Computed values

Within GGA-PBEsol, the (10-10) surface of Mg2IrAl3 in P63/mmc (9.1 Å film) is found to have an average DOS within approximately ±0.2 eV of the Fermi level of 0.435 states/eV per atom.

Within GGA-PBEsol, triclinic Sb₄O₇ in P1̄ is found to have an average electron effective mass of 0.88 m0.

A thin (112̄0)-oriented layer of W₂Al (~13 Å thick ({110} of the parent cubic lattice)) was studied in SG4, where its average DOS within approximately ±0.2 eV of the Fermi level equals 0.647 states/eV per atom.

Within r²SCAN, triclinic TaNbNi₁₀ in P1̄ is found to have a mean atomic volume of 11.5 Å³ per atom.

A (100)-oriented surface of tetragonal AcOCl (actinium oxychloride) in P4/nmm (thickness t = 6.3 Å) was studied in optPBE-vdW, where its conduction band minimum below the vacuum level equals 2.14 eV.

monoclinic Ca₂Ag₃AuSi₂S₈ in P2 was studied in r²SCAN, where its volumetric mass density equals 4.396 g/cm³, its mean NN distance equals 2.310 angstrom, its lattice parameter along the a axis equals 6.793 angstrom, its cell length b equals 7.120 angstrom, its c equals 7.155 angstrom and its lattice angle β of the conventional cell equals 94.35 °.

Within GGA-PBEsol, tetragonal VNiGa₂ in P4/mmm is found to have a lowest zone-center optical phonon frequency (negative if imaginary) of 142.1 cm^-1.

a (001)-oriented orthorhombic Sc₃Se₂S surface in Immm (thickness t = 5.7 Å) was studied in DFT-LDA, where its work function Φ equals 3.46 eV.